Computed values

compound  system  method  remark  result
surface-bound Mo(CO) on silicon-terminated Mo5Si3(110)  -  optB88-vdW//rev-vdW-DF2  the same calculation in rev-vdW-DF2 missed its lab check  formation energy w.r.t. Mo(s) + CH4(g) + H2O(g) + H2(g) 1.89 eV
W(110) with adsorbed WHF5  -  optB88-vdW//rev-vdW-DF2  the same calculation in rev-vdW-DF2 missed its lab check; some starts fell apart, so it may be short-lived  formation energy with W(s), HF(g) and H2(g) as reference states -4.63 eV
fluorine incorporated in place of oxygen in an amorphous oxide of In, Ga and Zn in the atomic ratio 1:1:4  at an O site originally bonded to Ga at 1.82 Å, Zn at 1.90 Å, Zn at 1.94 Å, Fermi level at the conduction band minimum, against ½F2 and ½O2  HISS  a learned potential made the glass; not checked against measurements; one site in one model  E^f (q = +1) -0.10 eV; E^f (q = -1) 0.10 eV
Hf(NH)Br2 on Hf/N-terminated HfN(100)  -  optB88-vdW//rev-vdW-DF2  the same calculation in rev-vdW-DF2 missed its lab check  formation energy w.r.t. Hf(s) + HBr(g) + NH3(g) + H2(g) -6.33 eV
amorphous indium gallium zinc oxide (In:Ga:Zn = 2:3:1 in atomic ratio) with interstitial fluorine  at a site where it rests at charge -1 as a fluoride ion, with F bonded to Ga at 1.98 Å, In at 2.19 Å, Fermi level at the conduction band minimum, against ½F2  HSE06  a learned potential made the glass; not checked against measurements; one site in one model  E^f (q = -1) -3.30 eV
Ru(cyclo[CCHCHCHCH])Cp adsorbed on Ru(0001)  -  r2SCAN+rVV10//rev-vdW-DF2  the same calculation in rev-vdW-DF2 missed its lab check  formation energy with Ru(s), CH4(g) and H2(g) as reference states 10.06 eV
one added water molecule (whole or as two hydroxyls) in amorphous In-Ga-Zn oxide (In:Ga:Zn = 10:1:1)  at a site beside a void where it rests at charge 0 as two hydroxyls, with O bonded to Zn at 2.11 Å, In at 2.16 Å, In at 2.26 Å, and O bonded to Zn at 2.10 Å, In at 2.14 Å, In at 2.39 Å, Fermi level at the conduction band minimum, against water vapour  DD-PBE0  a learned potential made the glass; not checked against measurements, and a related check on crystals missed; without dispersion; one site in one model  E^f (q = 0) -0.98 eV
cyclo[CH(O)CHCHCHCH] adsorbed on Mo(111)  -  optB88-vdW//rev-vdW-DF2  the same calculation in rev-vdW-DF2 missed its lab check  ΔE_form with H2O, CH4 and H2 gases as the energy reference 3.67 eV
Al(Me-amd)(CH3) adsorbed on Rh(111)  Me-amd: N,N'-dimethylacetamidinate  r2SCAN+rVV10//rev-vdW-DF2  the same calculation in rev-vdW-DF2 missed its lab check; the slab's lower magnetic state isn't used  formation energy w.r.t. Al(s) + CH4(g) + NH3(g) + H2(g) 1.54 eV
CHNH on Co/Si-terminated CoSi(100)  -  rev-vdW-DF2  this method missed its lab check  ΔE_form with CH4, NH3 and H2 gases as the energy reference 1.17 eV
an interstitial N2 molecule in amorphous In2O3  at a site beside a void where it rests at charge 0 as an N2 molecule, with N bonded to no metal, and N bonded to no metal, Fermi level at the conduction band minimum, against N2 gas  r²SCAN  a learned potential made the glass; not checked against measurements; without dispersion; one site in one model  E^f (q = 0) 1.30 eV
SiCH3 adsorbed on Mo/Si-terminated tetragonal MoSi2(110)  -  RPBE//rev-vdW-DF2  the same calculation in rev-vdW-DF2 missed its lab check  ΔE_form with CH4, SiH4 and H2 gases as the energy reference -0.08 eV
amorphous indium gallium zinc oxide (In:Ga:Zn = 3:1:1 in atomic ratio) with interstitial oxygen  at a site where it rests at charge 0 as a peroxide ion, with O bonded to In at 2.26 Å, In at 2.29 Å, In at 2.31 Å, and O bonded to In at 2.27 Å, In at 2.28 Å, Fermi level at the conduction band minimum, against ½O2  DD-PBE0  a learned potential made the glass; not checked against measurements, and a related check on crystals missed; one site in one model  E^f (q = 0) 0.50 eV; E^f (q = -2) -0.52 eV
atomic Ir adsorbed on Ir(111) precovered with 7.8 CO per nm²  1.03 nm² cell  rev-vdW-DF2  this method missed its lab check on clean surfaces  formation energy with solid elemental Ir as reference 2.02 eV; change in adsorption energy relative to the clean surface (positive = weaker binding) 0.19 eV
interstitial O near the interface of SiO2 on Si3N4  1.9 Å into the amorphous SiO2 from interface 1, bonded to 2 Si at charge +2, bonded to 2 Si at charge -2, Fermi level at the VBM of amorphous Si3N4, against O2 molecules  HSE06  one site in one model; includes a wider rearrangement of the stack; the defect moves or rebonds away from this site; not converged with the cell's size; not checked against measurements  defect formation energy E_f for q = +2 -1.97 eV; defect formation energy E_f for q = +1 -1.72 eV
interstitial fluorine in amorphous InGaZnO4  at a site where it rests at charge -1 as a fluoride ion, with F bonded to Zn at 1.95 Å, Ga at 2.06 Å, Zn at 2.43 Å, Fermi level at the conduction band minimum, against ½F2  HSE06 (relaxed in HSE06)  a learned potential made the glass; not checked against measurements; one site in one model; includes a lasting rearrangement of the glass  E^f (q = -1) -3.11 eV
N on O's site in amorphous In-Ga-Zn oxide (In:Ga:Zn = 1:1:2)  at an O site originally bonded to Zn at 1.92 Å, Zn at 1.95 Å, In at 2.11 Å, Fermi level at the conduction band minimum, against ½N2 and ½O2  DD-PBE0  a learned potential made the glass; not checked against measurements, and a related check on crystals missed; one site in one model; includes a lasting rearrangement of the glass  E^f (q = +1) 5.30 eV
atomic Ni adsorbed on Al/Ni-terminated NiAl(110) precovered with 2.4 Ni(Cp) per nm²  1.64 nm² cell  RPBE//rev-vdW-DF2  the same calculation in rev-vdW-DF2 missed its lab check on clean surfaces  formation energy with solid elemental Ni as reference 0.55 eV
fluorine incorporated in place of oxygen in an amorphous oxide of In, Ga and Zn in the atomic ratio 2:1:1  at an O site originally bonded to Zn at 1.91 Å, Zn at 1.95 Å, In at 2.13 Å, In at 2.14 Å, Fermi level at the conduction band minimum, against ½F2 and ½O2  HISS  a learned potential made the glass; not checked against measurements; one site in one model; may include the glass's own relaxation; includes a lasting rearrangement of the glass  E^f (q = -1) 0.48 eV
interstitial N2 molecule in a-InGaO with In:Ga = 1:2  at a site beside a void where it rests at charge 0 as an N2 molecule, with N bonded to no metal, and N bonded to no metal, Fermi level at the conduction band minimum, against N2 gas  r²SCAN  a learned potential made the glass; not checked against measurements; without dispersion; one site in one model  E^f (q = 0) 1.17 eV
atomic N on Si-terminated PtSi(011) (axes b < a < c)  -  optB88-vdW//rev-vdW-DF2  the same calculation in rev-vdW-DF2 missed its lab check; the surface itself rearranges  formation energy with NH3(g) and H2(g) as reference states 1.38 eV
O2 molecule at an interstitial site in amorphous InGaZnO with an In:Ga:Zn ratio of 2:1:2  at a site beside a void where it rests at charge 0 as a triplet O2 molecule, with O bonded to In at 2.57 Å, and O bonded to no metal, Fermi level at the conduction band minimum, against O2 gas  HISS  a learned potential made the glass; not checked against measurements, and a related check on crystals missed; without dispersion; one site in one model  E^f (q = 0) 0.91 eV; E^f (q = -1) -0.38 eV; E^f (q = -2) -1.17 eV
monatomic hydrogen adsorbed on the (111) facet of NiSi terminated by both Ni and Si after adsorption of 13.0 silicon atoms per square nanometer  1.16 nm² cell  r2SCAN+rVV10//rev-vdW-DF2  the same calculation in rev-vdW-DF2 missed its lab check on clean surfaces  ΔEf (vs. H2(g)) -0.46 eV; change in adsorption energy relative to the clean surface (positive = weaker binding) 0.28 eV
Ni(CH2CHCH2)Cp adsorbed on Si-terminated NiSi2(111)  -  r2SCAN+rVV10//rev-vdW-DF2  the same calculation in rev-vdW-DF2 missed its lab check  formation energy (against Ni(CH2CHCH2)Cp(g)) -1.94 eV; formation energy with Ni(s), CH4(g) and H2(g) as reference states 8.97 eV
Ti(N(CH3)2)Cl2 adsorbed on Al3Ti(110) terminated by a layer of Al atoms  -  rev-vdW-DF2  this method missed its lab check  reaction energy of formation from solid titanium and the gases CH4, NH3, HCl and H2 -3.02 eV
amorphous indium gallium zinc oxide (In:Ga:Zn = 1:4:1 in atomic ratio) with interstitial oxygen  at a site where it rests at charge 0 as a peroxide ion, with O bonded to Ga at 2.06 Å, In at 2.26 Å, Zn at 2.29 Å, and O bonded to Ga at 1.97 Å, In at 2.17 Å, Fermi level at the conduction band minimum, against ½O2  HISS  a learned potential made the glass; not checked against measurements, and a related check on crystals missed; a single hole may be bound too weakly; one site in one model  E^f (q = -1) 0.42 eV
an interstitial N2 molecule in amorphous In-Ga-Zn oxide (In:Ga:Zn = 5:1:3)  at a site beside a void where it rests at charge 0 as an N2 molecule, with N bonded to no metal, and N bonded to no metal, Fermi level at the conduction band minimum, against N2 gas  DD-PBE0  a learned potential made the glass; not checked against measurements; without dispersion; one site in one model  E^f (q = 0) 0.88 eV
nitrogen incorporated in place of oxygen in an amorphous oxide of In, Ga and Zn in the atomic ratio 5:1:6  at an O site originally bonded to Zn at 1.97 Å, In at 2.05 Å, In at 2.12 Å, Zn at 2.33 Å, Fermi level at the conduction band minimum, against ½N2 and ½O2  HISS  a learned potential made the glass; not checked against measurements, and a related check on crystals missed; one site in one model  E^f (q = +1) 5.87 eV; E^f (q = -1) 3.69 eV
SiHOC(CH3)(CHC(CH3)(O)) adsorbed on Ru/Si-terminated CsCl-type RuSi(110)  -  rev-vdW-DF2  this method missed its lab check  ΔEf [CH4(g)/H2O(g)/SiH4(g)/H2(g) reference] 3.42 eV
ring fragment cyclo[CCCHCHCHCH] adsorbed on the Si-terminated Mo3Si(110) facet  -  rev-vdW-DF2  this method missed its lab check  formation energy with CH4(g) and H2(g) as reference states 6.59 eV
amorphous indium gallium zinc oxide (In:Ga:Zn = 3:1:2 in atomic ratio) with interstitial fluorine  at a site where it rests at charge -1 as a fluoride ion, with F bonded to Ga at 2.06 Å, In at 2.07 Å, Zn at 2.35 Å, Fermi level at the conduction band minimum, against ½F2  HISS  a learned potential made the glass; not checked against measurements; one site in one model  E^f (q = -1) -3.46 eV
Ta(CH3O)5(NH3) on N-terminated ε-TaN(10-11)  -  r2SCAN+rVV10//rev-vdW-DF2  the same calculation in rev-vdW-DF2 missed its lab check  reaction energy of formation from solid tantalum and the gases CH4, H2O, NH3 and H2 -3.26 eV